HSE06 gives C₅FeS₅ (C2/c) (remark: doubtful: it includes the strain energy of another functional's geometry) a ΔHf of 0.83 eV atom⁻¹.

PBEsol predicts that Al₅IrCoTa (Pmm2) has a ΔHf of -0.40 eV atom⁻¹.

SevenNet-0 (machine-learned potential) predicts that HfFeNaTe₄ (Cm) has a ΔHf of -0.59 eV atom⁻¹.

SCAN+rVV10 gives ZnCd₂Mg₂Se₅ (R3m) (remark: doubtful: it includes the strain energy of another functional's geometry) a ΔHf of -0.88 eV atom⁻¹.